compound, space group, theory, F_vib including zero-point energy at 50 K [meV atom⁻¹], F_vib including zero-point energy at 100 K [meV atom⁻¹], F_vib including zero-point energy at 200 K [meV atom⁻¹], F_vib including zero-point energy at 298 K [meV atom⁻¹], F_vib including zero-point energy at 600 K [meV atom⁻¹], F_vib including zero-point energy at 1000 K [meV atom⁻¹]
tritin tetroxide, #14, r²SCAN+rVV10, 59, 56, 44, 24, -76, -264
Zn(H2PO4)2·2H2O, #14, r²SCAN+rVV10, 172, 171, 165, 154, 98, -19